Calculated properties

K4ScPu3O8 (R-3m) by r²SCAN → electron effective mass 1.10 m0
Rb2CeCu3Te5 (C2/m) by r2SCAN+rVV10 → 4p-projected electron count per Rb site in the occupied bands 6.0, E_F-referenced center of mass of the occupied Rb 4p partial DOS -11.42 eV, 5d-projected electron count per Ce site in the occupied bands 2.2, 4f-projected electron count per Ce site in the occupied bands 1.3, E_F-referenced center of mass of the occupied Ce 4f partial DOS -0.37 eV, 3d-projected electron count per Cu site in the occupied bands 9.8